Ti_i near the SiO2/Si(001) interface in model 2, 1.0 Å into the Si from interface 1, bonded to 3 O + 1 Si at charge +2, bonded to 3 O + 1 Si at charge -1 by r²SCAN (remark: one site in one model; a metastable level in HSE06) → Et − Ev (+1/0), Si 0.44 eV, Et − Ev (0/-1), Si 0.75 eV
Si vacancy near the interface in a HfO2/SiO2/Si(001) stack, 7.2 Å inside the Si from Si/SiO2 interface 1 (top (001) face of Si), site with 4 bonds to Si by HISS (remark: one site in one model; a nearby site is lower; a lower state of another sort isn't counted; the defect moves or rebonds away from this site; the same calculation in HSE06 missed its lab check) → Et − Ev (0/-1), Si 0.69 eV